Computed values

According to HSE06-D3(BJ)//r2SCAN+rVV10, the reaction InMe3 → InMe2* + Me* (dissociative adsorption) on clean monoclinic HfO$_{2}$ ($\bar{1}$11) surface (1.31 nm² cell) (remark: r2SCAN+rVV10 missed its lab check on barriers; the saddle may be that of another motion) has a transition-state energy above the adsorbed reactants of 0.23 eV, a transition state energy E$_{TS}$ referenced to the non-interacting reactants of -1.42 eV and a ΔE‡_rev of 0.10 eV. At the r2SCAN+rVV10 level, one triplet O2 molecule in amorphous phase of La$_{2}$Si$_{2}$O$_{7}$ (at one cell's bottleneck, in a ring of 4 La and 4 O atoms, centred 1.38 Å from the nearest atom of the undisturbed glass, closest contact O to O 2.40 Å, at the transition state) (remark: a learned potential made the glass; bonds of the glass change; the search can miss sites where the gas takes an electron or reacts) shows a net AIM charge on the molecule of -0.23 e, a fraction of the free-molecule spin retained on the molecule of 0.88, a molecular bond distance d$_{mol}$ of 1.250 Å, a max. glass-atom displacement of 1.23 Å and a strain energy of the glass network of 1.18 eV. According to HSE06, an N vacancy near the interface of pseudomorphic Al0.5Ga0.5N on GaN(0001) (3.6 Å into the GaN from interface 2, the N face, (000-1), of GaN against Al0.5Ga0.5N, at a site bonded to 4 Ga) (remark: one site in one model; a metastable level; this method missed its lab check) has a trap energy E$_{T}$ − E$_{v}$ in GaN band-edge reference, vertical transition +2 → +1 of 1.39 eV, an E$_{relax}$ after vertical transition (+2 → +1) of 0.96 eV, a trap energy E$_{T}$ − E$_{v}$ in GaN band-edge reference, vertical transition +1 → +2 of -0.42 eV, an E$_{relax}$ after vertical transition (+1 → +2) of 0.84 eV and a configuration coordinate displacement ΔQ for the +2/+1 transition of 3.8 amu^½ Å. According to PBEsol, the band of the bend of CH bonded to two C and Ir (mixed with the rock of CH2 bonded to two C; the 8th highest in wavenumber of 8 such; one mode per cell) at the reacting site after the step O-H* + Ir(EtCp)(cod) → O-Ir(cod)* + EtCpH (cod = 1,5-cyclooctadiene) on (101) surface of α-cristobalite SiO$_{2}$ with 4.9 Q³ silanols/nm² (1.6 nm² cell) (remark: such values missed their lab check in r2SCAN+rVV10; another conformer than in r2SCAN+rVV10; the product may have lower forms) has a harmonic wavenumber of 819 cm⁻¹. According to r2SCAN+rVV10 with HSE06 band edges, an As$_{Se}$ center in ordered Mg$_{0.5}$Zn$_{0.5}$Se (#115) (an ordered alloy, in the growth that favours it most, with chemical potentials relative to the elements of -0.2 eV for As and -1.46 eV for Se) (remark: not checked against measurements) has a formation energy at the VBM for charge state +3 of 0.86 eV, a formation energy at the VBM for charge state +2 of 0.91 eV, a formation energy at the VBM for charge state +1 of 1.10 eV, a formation energy at the VBM for charge state 0 of 1.36 eV, a formation energy at the VBM for charge state -1 of 2.59 eV and an E$_{form}$ (E$_{F}$ at midgap) of 1.12 eV. According to ωB97M-V/C-PCM//B3LYP-D4 with no outer waters, Br⁻ binding to [NiBr(H$_{2}$O)$_{5}$]⁺ in water (giving [NiBr$_{2}$(H$_{2}$O)$_{4}$] + H$_{2}$O) (remark: the same calculation in ωB97M-V/SMD missed its lab check) has a log K for binding at 25 °C of 2.7. According to PBEsol ΔSCF on r2SCAN+rVV10 geometries, a surface Si atom (bonded to 3 Si, and to Al of the adsorbate; 1.1 Å below the adsorbate-free surface's top heavy atom; one of 2 alike) beside reacted AlMe2Cl (split into CH3AlCl (on Si) and CH3 (on Si)) on clean silicon (111) surface with its 2×2 adatom–rest-atom reconstruction (coverage 0.65 per nm²) (remark: its lab check passed, but had no case like this; the real surface's full reconstruction is left out; other products may be lower) has a binding energy E$_{b}$ of the silicon 2p3/2 level with respect to the vacuum level of the surface without adsorbates (calibrated to one measured line) of 103.98 eV and a silicon 2p3/2 core-electron binding energy shift (ΔCEBE) from the same level in the substrate of -0.25 eV. According to HSE06 on r2SCAN geometries, an O atom (bonded to 2 In and 1 Ga; 3.58 Å from the defect) at interstitial H (charge -1; as a hydroxyl; nearest metals In at 2.4 Å, Ga at 2.6 Å, In at 2.6 Å, In at 2.7 Å and In at 2.8 Å) in amorphous In-Ga-O with In:Ga = 3:1 (remark: such values missed their lab check; a learned potential made the glass; it may ionize in a larger cell; metals trap two of the electrons, and in HSE06 such forms are almost never as stable as charge +1) has a ¹⁷O quadrupolar coupling constant C_Q of 4.64 MHz.